First-principles data

HSE06 hybrid DFT gives a Ge atom (bonded to 2 Si at 2.38 to 2.40 Å and 2 Ge at 2.42 to 2.45 Å; 3.8 Å from the defect's centre; 2.1 Å into the Si0.5Ge0.5 from the interface) at a Ge vacancy (charge -1; spin moment 1 μB; 4.9 Å into the Si0.5Ge0.5 from the interface) in a stack of Si0.5Ge0.5 biaxially strained to match the underlying Si(001) substrate (remark: one small model of the interface) an intrinsic-atomic-orbital (IAO) charge of Ge (ground state) of -0.05 e.